{"formula": "Co2NiGe", "sg": "P4/mmm", "xc": "r²SCAN", "mean Bader effective charge QB of Co [e]": 0.09, "mean Bader effective charge QB of Ni [e]": -0.23, "mean Bader effective charge QB of Ge [e]": 0.04}
{"formula": "MoZn2Al", "sg": "P4/mmm", "xc": "r²SCAN", "plasma energy ħω_p [eV]": 4.57, "root-mean-square Fermi velocity [×10⁵ m/s]": 4.81, "product of electrical resistivity ρ and carrier mean free path λ [×10⁻¹⁶ Ω m²]": 12.9, "min. plasma freq. [eV]": 4.27, "maximum Drude plasma frequency [eV]": 4.72, "resistivity–mean free path product along the best axis [×10⁻¹⁶ Ω m²]": 12.5}